| formula | space group | system | functional | electronic density of states near the Fermi level (within about 0.4 eV) [states/eV per atom] |
|---|---|---|---|---|
| orthorhombic Ca2Ir3PtSi4 | C222 | aluminum replacing silicon (site 2 of 3), substituted fraction x = 1/12 | SCAN+rVV10 | 0.424 |
| orthorhombic In4NP2As | Pmm2 | tellurium replacing phosphorus, substituted fraction x = 1/8 | PBEsol | 0.112 |